First-principles data

ordered AlSb₀.₅P₀.₅ [I4̄2d], temperature: 300, mass of: Sb, mass: 31.0 / Boltzmann equation in r2SCAN, with Sb's mass set to 31 / off-diagonal share of the phonon thermal conductivity at 300 K from r2SCAN Boltzmann transport with one atomic species assigned a different mass 1.06 % / relative weight of four-phonon processes in the scattering of heat-conducting phonons at 300 K after changing the mass of one atomic species (r2SCAN Boltzmann transport) 8.7 % / phonon mean free path at 50% cumulative lattice thermal conductivity at 300 K (BTE, r2SCAN, one element's mass changed) 294.1 nm / r2SCAN phonon thermal conductivity in the a direction at 300 K from Boltzmann transport theory with one element's mass artificially altered 60.71 W/mK / r2SCAN lattice thermal conductivity κ_lat in the b direction at 300 K from the Boltzmann transport equation with one element's mass altered 60.71 W/mK / lattice thermal conductivity along the c axis at 300 K (BTE, r2SCAN, one element's mass modified) 57.54 W/mK
intermetallic CaRhBi [Pnma] / r2SCAN+rVV10 / ΔEf -0.65 eV per atom